| crystal | functional | interface energy [J/m²] |
|---|---|---|
| CoSi–GaP(001) interface | DFT (r2SCAN) | 1.83 |
| Sc on InAlAs2(110) | DFT (r2SCAN) | -2.48 |
| Tl–InAs(110) interface | DFT (r2SCAN) | 0.525 |
| PtSi on ZnSe(001) | DFT (r2SCAN) | 1.03 |
| Be–SiGe(001) interface | DFT (r2SCAN) | 1.61 |
| α-FeSi2 on ZnTe(001) | DFT (r2SCAN) | 1.73 |
| TiGe2 on GaP(001) | DFT (r2SCAN) | 0.892 |
| ZrC–InAs(001) interface | DFT (r2SCAN) | 0.445 |